At the r2SCAN+SOC level, BiTeCl (P6_3mc) (+1.5% uniaxial strain along [0001]) shows a harmonic mean of the directional hole effective masses of 0.479 m_e.

At the rSCAN level, Ti2ZrHfSi4 (Pmmm) shows a N(E) within ~0.2 eV of EF of 0.521 states/eV per atom.

At the PBEsol+D3(BJ) level, Si2GeO6 (C222) (at 10 GPa) (remark: doubtful: it relaxed to a cell whose proportions differ from the given one's by over 8%) shows a cell volume per atom of 12.9 Å3/atom.

At the EAM (force field) level, Al3CuAg (Cm) (remark: doubtful: it relaxed to a cell whose proportions differ from the given one's by over 8%; without LO-TO splitting) shows a highest optical phonon frequency at Γ of 279 cm^-1.

According to PET-MAD-S 1.6 (machine-learned potential), ordered Cu3Sn0.5Ge0.5 (Pmm2) (-0.8% uniaxial strain along [010]) has a cell volume per atom of 13.2 Å3/atom.

At the PBE level, CuCo (R-3m) (remark: doubtful: it includes the strain energy of another functional's geometry) shows a formation enthalpy of 0.15 eV per atom.

At the rev-vdW-DF2 level, MoW3Se4Te4 (P3m1) shows an a-axis length of 3.419 Å, a c of 27.30 Å, a ρ of 8.857 g/cc, an average nearest-neighbor distance ⟨dNN⟩ of 2.625 Å, a shortest Se–X distance (X in the first shell) of 2.550 Å and a distance from selenium to the furthest atom in its first coordination sphere of 2.564 Å.

At the r2SCAN level, Al2YLaO6 (P4/mmm) (remark: doubtful: it includes the strain energy of another functional's geometry) shows a formation enthalpy of -3.57 eV per atom.

At the PET-OMat-S (machine-learned potential) level, TiWO5 (Pmn21) (+0.75% biaxial strain in the (100) plane) shows an E_strain of 1.368 meV atom⁻¹ and an average of the two in-plane principal stresses (tension taken as positive) of 2.023 GPa.

At the rev-vdW-DF2 level, HfWS2Te2 (P3m1) (on the lattice of WMoS2Te2) shows a N(E) within ~0.2 eV of EF of 0.538 states/eV per atom.

According to PBE, NiTiZr2Si4 (Pm) (-4.5% biaxial strain in the (100) plane) has a distance from nickel to the furthest atom in its first coordination sphere of 2.449 Å and an out-of-plane strain ε⊥ for the (100) orientation of 4.844 %.

According to optB88-vdW, MoRe3Te8 (P-6m2) has a cell volume per atom of 27.7 Å3/atom.

According to PBEsol, Bi2Sn3 (Pn-3m) has a ρ of 6.878 g/cc, an average nearest-neighbor distance ⟨dNN⟩ of 3.119 Å, an a-axis length of 7.203 Å and an average nearest-neighbor distance at the 4-coordinate Sn site of 3.119 Å.

According to PBE, In3ScAl2N6 (P31m) has a lowest ω_opt(Γ) (< 0 if imaginary) of 129.7 cm^-1.

According to PBE, CoTi (R-3m) has a cell volume per atom of 13.5 Å3/atom.

According to CHGNet 0.3.0 (machine-learned potential), FeGe2 (Fmmm) (-2% biaxial strain in the (110) plane) has a cell volume per atom of 14.2 Å3/atom.

At the HSE06 level, a sheet of SnSSe (+0.8% biaxial strain in its plane) shows a calculated bandgap energy of 1.78 eV.

At the PBE level, TiHfBa2O6 (P4/mmm) (remark: doubtful: it includes the strain energy of another functional's geometry) shows a ΔE vs. Pmm2 order of 7.103 meV atom⁻¹.

At the HSE06 level, a sheet of SnGeSb4Te8 (+1.6% uniaxial strain in its plane, at right angles to a shortest lattice vector, other dimensions held) (remark: doubtful: the step to a band edge, which was taken from another method's bands, may not hold here) shows a calculated minimum direct energy gap of 0.473 eV.

At the PBEsol level, ordered Ge0.25Si0.75O2 (Immm) (+4.5% shear strain between [010] and [100]) shows an E_strain of 11.78 meV atom⁻¹ and a shearing stress of 10.15 GPa.

According to PBE, Ba2ZrTiO6 (Pmm2) has a distance from barium to the furthest atom in its first coordination sphere of 3.043 Å.

At the PBEsol level, Ga4CdMgO8 (F-43m) shows a formation enthalpy of -1.98 eV per atom.

At the GW (G0W0@PBE) level, HfSSe (P3m1) shows a calculated bandgap energy of 1.32 eV.

According to r2SCAN, GaTi6Sb (P-6m2) (at 2.5 GPa) has a ΔV/V0 of -1.833 %.